Computed values

cubic GeTe(100)/orthorhombic Ag2SO4(001) by r2SCAN+rVV10 with HSE06 band edges → valence band lineup (film measured from the substrate) 2.13 eV, conduction band lineup (film measured from the substrate) -0.75 eV
monoclinic As2Te3(201)/tetragonal CuGaTe2(110) by r2SCAN+rVV10 with HSE06 band edges → valence band lineup (film measured from the substrate) -0.43 eV, conduction band lineup (film measured from the substrate) -0.97 eV
rutile CoF2(100)/hexagonal Si3N4(10-10) by r2SCAN+rVV10 with HSE06 band edges → valence band lineup (film measured from the substrate) 0.33 eV, conduction band lineup (film measured from the substrate) -0.49 eV
cubic GeTe(110)/zircon-type ZrSiO4(100) by r2SCAN+rVV10 with HSE06 band edges → valence band lineup (film measured from the substrate) 4.52 eV, conduction band lineup (film measured from the substrate) -1.69 eV
cubic SrO(100)/antifluorite Be2C(111) by r2SCAN+rVV10 with HSE06 band edges → valence band lineup (film measured from the substrate) -3.68 eV, conduction band lineup (film measured from the substrate) -0.82 eV
cubic GaAs(110)/cubic AlAs(110) by HSE06 → valence band lineup (film measured from the substrate) 0.55 eV; vs experiment: the interface of GaAs with AlAs: valence band offset = 0.5 eV (in size)
monoclinic B4C(010)/hexagonal BN(0001) by r2SCAN+rVV10 with HSE06 band edges → valence band lineup (film measured from the substrate) 0.86 eV, conduction band lineup (film measured from the substrate) -0.87 eV
δ-ZnCl2(010)/c-BN(110) by r2SCAN+rVV10 with HSE06 band edges → valence band lineup (film measured from the substrate) -0.57 eV, conduction band lineup (film measured from the substrate) -0.80 eV
I4/mmm La2O2Te(103) on F-43m CdS(110) by r2SCAN+rVV10 with HSE06 band edges → valence band lineup (film measured from the substrate) 1.10 eV, conduction band lineup (film measured from the substrate) 1.61 eV
tetragonal InGaAs2(001) [zincblende (100)]/tetragonal ZnSnAs2(100), lattice match 3 by r2SCAN+rVV10 with dielectric-dependent hybrid r2SCAN band edges (remark: not checked against measurements) → valence band lineup (film measured from the substrate) -0.05 eV, conduction band lineup (film measured from the substrate) -0.09 eV
cubic Cu3VS4(110)/cubic CdSe(110) by r2SCAN+rVV10 with HSE06 band edges → valence band lineup (film measured from the substrate) 0.37 eV, conduction band lineup (film measured from the substrate) 0.98 eV
orthorhombic Ca2Si(100)/rhombohedral B(10-11) by r2SCAN+rVV10 with HSE06 band edges → valence band lineup (film measured from the substrate) 0.62 eV, conduction band lineup (film measured from the substrate) -0.75 eV
GaSe(0001) (P63/mmc)/cubic SrSe(100) by r2SCAN+rVV10 with HSE06 band edges → valence band lineup (film measured from the substrate) -0.42 eV, conduction band lineup (film measured from the substrate) -1.56 eV
chalcopyrite MgGeP2(100)/monoclinic AlGa3N4(010) [wurtzite (11-20)] by r2SCAN+rVV10 with HSE06 band edges → valence band lineup (film measured from the substrate) 2.26 eV, conduction band lineup (film measured from the substrate) 0.62 eV
C2/c Y2MoO6(100) on P4/nmm SrTiN2(001) by r2SCAN+rVV10 with HSE06 band edges → valence band lineup (film measured from the substrate) -2.46 eV, conduction band lineup (film measured from the substrate) -1.05 eV
emplectite BiCuS2(001)/hexagonal ZnS(10-10) [4H polytype] by r2SCAN+rVV10 with HSE06 band edges → valence band lineup (film measured from the substrate) 0.56 eV, conduction band lineup (film measured from the substrate) -1.68 eV
zircon-type HfSiO4(100)/orthorhombic SrH2(001) by r2SCAN+rVV10 with HSE06 band edges → valence band lineup (film measured from the substrate) -2.91 eV, conduction band lineup (film measured from the substrate) 0.17 eV
tetragonal LuVO4(110)/orthorhombic CaSc2O4(001) by r2SCAN+rVV10 with HSE06 band edges → valence band lineup (film measured from the substrate) -0.60 eV, conduction band lineup (film measured from the substrate) -1.37 eV
tetragonal Ga2AsP(100) [zincblende (110)]/orthorhombic Ca3AsN(100) by r2SCAN+rVV10 with HSE06 band edges → valence band lineup (film measured from the substrate) 0.28 eV, conduction band lineup (film measured from the substrate) 0.41 eV
chalcopyrite AgAlTe2(101)/chalcopyrite ZnSnSb2(101), lattice match 2 by HSE06 (remark: this method missed its lab check) → valence band lineup (film measured from the substrate) -0.65 eV, conduction band lineup (film measured from the substrate) 0.95 eV
I-42d SiO2(110) on I-42d CuInS2(101) by r2SCAN+rVV10 with HSE06 band edges → valence band lineup (film measured from the substrate) -3.72 eV, conduction band lineup (film measured from the substrate) 2.91 eV
tetragonal HfO2(001)/rock-salt KH(100) by r2SCAN+rVV10 with HSE06 band edges → valence band lineup (film measured from the substrate) -1.22 eV, conduction band lineup (film measured from the substrate) 0.58 eV
trigonal Ge2Sb2Te5(0001)/cubic GaSb(111)A by r2SCAN+rVV10 with HSE06 band edges → valence band lineup (film measured from the substrate) -0.38 eV, conduction band lineup (film measured from the substrate) -0.66 eV
cubic InAs(100)/tetragonal HgI2(001) by r2SCAN+rVV10 with HSE06 band edges → valence band lineup (film measured from the substrate) 1.76 eV, conduction band lineup (film measured from the substrate) 0.28 eV